| compound | space group | system | theory | remark | result |
|---|---|---|---|---|---|
| Si0.5Ge0.5(100)-(2×1), with one H on each dimer atom | - | Zr atom (in C9H17N2Zr; bonded to 2 N and 5 C, and to Si of the surface) of the adsorbed product of the step Si-H* + ZrCp(NMe2)3 → Si-Zr(C5H5)(NMe2)2* + HNMe2, coverage 0.82 per nm² | r²SCAN ΔSCF on r²SCAN+rVV10 geometries | its lab check passed, but had no case like this; one random arrangement of the alloy; its calibration, in a metal, may not carry over; the product may have lower forms; less sure for a transition metal in a compound | binding energy Eb of the zirconium 3d5/2 level with respect to the vacuum level of the surface without adsorbates (calibrated to one measured line) 185.16 eV |
| HfZrO4 | Pc | Ag on Hf's site, polar orthorhombic phase, Hf and Zr in alternate (001) planes, charge -1, atom: O with 1 Ag at 2.02 Å, 1 Hf at 2.14 Å and 1 Zr at 2.17 Å, 2.0 Å from the defect | r²SCAN | - | ground-state Bader charge of O -1.13 e; shift in the QTAIM atomic charge of O from its value in the defect-free crystal 0.19 e |
| gas-phase reaction between W(CH3)6 and SiCl2 yielding the insertion product W(SiCl2CH3)(CH3)5 | - | - | ωB97M-V//ωB97X-D3(BJ) | this method missed its lab check on transition metals' reaction enthalpies | ΔrH(298 K) -219.5 kJ mol⁻¹; reaction Gibbs free energy (T = 100 °C, p = 1 bar) -152.2 kJ mol⁻¹; reaction Gibbs free energy (T = 200 °C, p = 1 bar) -133.7 kJ mol⁻¹; reaction Gibbs free energy (T = 300 °C, p = 1 bar) -115.3 kJ mol⁻¹; reaction Gibbs free energy (T = 400 °C, p = 1 bar) -97.1 kJ mol⁻¹ |
| amorphous SiO2 with 4.1 OH per nm² | - | band of the Si-O stretch of OH bonded to Si (mixed with the bend of OH bonded to Si; motion of the slab's own bonds; the higher in wavenumber of 2 such; one mode per cell) at the reacting site after the step O-H* + O-SiMe2(NMe2)* → (O)2SiMe2* + HNMe2 (earlier: SiMe2(NMe2)2 binds at O-H and loses NMe2 as HNMe2), 1.5 nm² cell | rev-vdW-DF2 | not checked against measurements; one small patch, and a learned potential made the glass; the product may have lower forms | per-cell infrared absorption intensity for light polarized normal to the surface 26 km/mol |
| perovskite cell of 8 SrHfO3 units with 6 of its hafnium atoms replaced by tin | - | single-domain crystal at 0 K modeled by one zero-stress SQS, strain held fixed, space group P-1, pseudocubic lattice constants a ≤ b ≤ c | r²SCAN+rVV10 with PBEsol's Born charges and ε∞ | this method missed its lab check | ⟨εs⟩ 18.0; static εr (E ∥ a) 18.0; total (electronic + ionic) dielectric constant along b 17.7; static permittivity parallel to the c axis 18.3 |
| amorphous In-Ga-Zn-O (In:Ga:Zn = 1:3:2) | - | O atom (bonded to 3 Ga; 3.51 Å from the defect) at an O vacancy (charge +2; the missing O was bonded to 1 In, 2 Ga and 1 Zn; nearest metals In at 2.0 Å, Ga at 2.3 Å, Zn at 2.4 Å, Ga at 2.4 Å and In at 2.7 Å) | HSE06 on r²SCAN geometries | such values missed their lab check; a learned potential made the glass; includes a lasting rearrangement of the glass | nuclear quadrupole coupling constant C_Q of ¹⁷O 5.26 MHz |
| the second transition state in the aqueous cleavage of the Ga-N bond of Ga(OH)F(H2O)-NHGa(OH)2(H2O) (a cluster model of GaN) by HF2⁻ | - | 3 further explicit waters, etchant at 1 mol/L, a path on which the metal first binds the new group; at this point: Ga-F forms | B3LYP-D4/C-PCM | - | Ga-N bond distance (bond to the leaving group) 1.945 Å; abs(ν_imag) 82 cm^-1; forming Ga–F bond distance 2.733 Å; angle θ between the incipient bond and the bond to the leaving group (LG) 79 degrees |
| layered hexagonal (held flat) AlN with Ca on 8.33% of the cation sites and Hf on 8.33% of the cation sites | - | clamped to the wurtzite phase's (0001) plane at +2% biaxial strain, one quasi-random Al40Ca4Hf4N48 cell | HSE06 on r²SCAN+rVV10 geometries | not checked against measurements | valence band maximum relative to that of the wurtzite film, aligned at the anions 0.79 eV; energy of the lowest unoccupied state measured from the wurtzite film's, with the anions as the common reference 0.01 eV |